At the r2SCAN+rVV10 level, the sodium tin bromide NaSnBr3 (R3c, No. 161) shows a volume of 32.4 Å³ per atom.

At the r2SCANh level, Rb4NaLu3Ta2O12 (P2221) shows a calculated least direct gap of 4.95 eV, a density of 6.51 g/cm³ and an energy above competing phases of 41 meV/atom.

According to r2SCAN+rVV10, LiGaGe2Si5As2 (P21/m, No. 11) has a density of 3.74 g/cm³, an energy above competing phases of 36 meV/atom and a cohesive energy of 4.07 eV/atom.

According to r2SCAN+U, the barium manganese oxide Ba3Mn7O10 (Pmmn, No. 59) has a net moment of 0.00 μB per atom.

According to r²SCAN, HfGeBr3Cl3 (R3) has a volume of 29.8 Å³ per atom.

According to r2SCAN+rVV10 with independent particles and HSE06's gap, at 589 nm, Ba(IO3)2 (C2/c, No. 15) (gap: HSE06, wavelength: 589, thickness: 500) has a refractive index at 589 nm, if that lies below the direct gap of 1.95 and a birefringence at 589 nm, if that lies below the direct gap of 0.141.

At the HSE06 level, the thallium silver indium oxide TlAg2InO4 (P-3m1, No. 164) shows an energy of formation of -0.73 eV per atom.

At the r²SCAN level, a Ti2SiC MAX phase(10-11) slab shows a work function of 4.29 eV.

According to r2SCAN+rVV10, WSeS (P-6m2, No. 187) (temperature: 300) has a lattice thermal conductivity along c at 300 K by the Boltzmann equation in r2SCAN of 1.56 W/(m K).

At the HSE06 with spin-orbit coupling where it matters, at 300 K level, the barium indium selenide BaIn2Se2 (R-3m, No. 166) (carriers: both) shows a density-of-states mass of the electrons in HSE06 of 1.65 mₑ and a density-of-states mass of the holes in HSE06 of 0.34 mₑ.

At the r²SCAN level, a TiSi15C16(0001) slab (P3m1, No. 156) (remark: may be polar) shows a surface energy of 3.75 J/m².

According to HSE06, the calcium nickel palladium oxide Ca2NiPdO6 (C2/m, No. 12) (temperature: 300) has a lattice thermal conductivity in its best direction at 300 K by the Boltzmann equation in HSE06 of 38.00 W/(m K), a mean lattice thermal conductivity with one isotope of each element at 300 K by the Boltzmann equation in HSE06 of 24.50 W/(m K), a share of the heat-carrying phonons' scattering that is by four-phonon collisions at 300 K by the Boltzmann equation in HSE06 of 3.6 %, a free path beyond which half of the heat is carried at 300 K by the Boltzmann equation in HSE06 of 36.8 nm, a lattice thermal conductivity along a at 300 K by the Boltzmann equation in HSE06 of 13.89 W/(m K) and a lattice thermal conductivity along b at 300 K by the Boltzmann equation in HSE06 of 38.00 W/(m K).